Computed values

Task: estimate the r2SCAN+rVV10 result for wurtzite AlN with La on 8.33% of the cation sites ((0001) film at -2% biaxial strain, one quasi-random Al44La4N48 cell, lowest unconstrained path found for polarization reversal in 48 formula units) (remark: not checked against measurements).
Answer: switching barrier Eb 55.6 meV per formula unit

Q: What does HSE06 give for Sb on Se's site in GeAsSe (Pnna) (remark: not checked against measurements)?
A: The max. stable charge state q is 1 e and the lower limit of the stable charge states is -1 e.

Q: What does DD-PBE0 on HSE06 geometries give for interstitial Pt in beta-Si3N4 (P63/m) (charge -1, spin 1/2, about C3h symmetry) (remark: this charge is never the stable one)?
A: The net spin magnetization summed over all N sites is 0.50 electrons, the net spin magnetization summed over all Pt sites is 0.37 electrons and the net spin magnetization summed over all Si sites is 0.13 electrons.

Task: estimate the scalar-relativistic r2SCAN result for an isolated pair of neutral Sn and Sb atoms (lowest electronic state found).
Answer: energy gap between the two lowest electronic configurations found at 2.4 Å 0.05 eV

Q: What does RPBE//r2SCAN+rVV10 give for the reaction Si(nBu)(OH)3 → C4H11O3Si* + H* (by O-H scission; Si(nBu)(OH)3 = butyltrihydroxysilane) on bare copper(111) (simulation cell cross-section 0.88 nm²) (remark: not checked against measurements)?
A: The E(adsorbed products) − E(separated reactants) is 0.79 eV.

Task: estimate the PBEsol on r2SCAN+rVV10 geometries result for a free-standing (001) slab of tetragonal (P42/nmc) Hf0.5Zr0.5O2 with 6 cation layers (indexed with a = 3.6 Å, b = 3.6 Å, c = 5.2 Å, alternating Hf/Zr layers, coverage of 1 HCl per 26 Å² surface cell on each side) (remark: not checked against measurements).
Answer: bulk energy of the parent phase with respect to monoclinic P21/c bulk 106.7 meV per cation

Task: estimate the G0W0@r2SCAN + r2SCAN relaxation energies result for interstitial tantalum (Ta_i) in m-hafnia (remark: a lower state may be missing; spin-orbit coupling matters here, and is left out; less sure for a partly filled d or f shell; the host's gap may be too narrow; not converged with the cell's size; not checked against measurements).
Answer: trap level Et − Ev (+2/+1) 4.18 eV, trap level Et − Ev (+1/0) 4.81 eV and acceptor ionization energy (0/-1) 5.17 eV

Task: estimate the CCSD(T)//ωB97X-D3(BJ) result for the I-loss channel forming PtI3⁻ in DEA to gaseous PtI4 (remark: not checked against measurements).
Answer: minimum energy thermochemically required for the reaction at 0 K -2.98 eV